| compound | space group | method | resistivity at 300 K of a square wire 8 nm wide in r2SCAN [μΩ cm] |
|---|---|---|---|
| Ti5Cd4C3 | #166 | r2SCAN | 21.6 |